Simulation summary

Formula & Case & Theory & Cd-Se Wiberg bond order (bond to the leaving group) & Intrinsic atomic orbital charge on the central Cd [e] & Intrinsic atomic orbital charge on the leaving Se [e] & Cd-F Wiberg bond order (new bond) \\
\hline
the intermediate in the aqueous cleavage of the Cd-Se bond of Cd(OH)(H2O)2-SeH (a cluster model of CdSe) by HF & 3 further explicit waters, etchant at 1 mol/L, a path on which the metal first binds the new group; at this point: with the bond whole and a new group other than water on the metal & ωB97M-V/SMD//B3LYP-D4 & 0.47 & 1.46 & -0.74 & 0.11 \\